CH$_{2}$C(C)C(C)CH$_{2}$* → CH$_{2}$C(C)CC* + CH$_{2}$* on Al/Ru-terminated RuAl(110)
functional: harmonic transition-state theory on RPBE//rev-vdW-DF2
log10(k$_{f}$/s⁻¹) at 200 °C: -1.3
log10(k$_{f}$/s⁻¹) at 300 °C: 1.3
log10(k$_{f}$/s⁻¹) at 400 °C: 3.1
log10 k$_{b}$ (s⁻¹ per site, unit coverages) at 300 °C: 4.3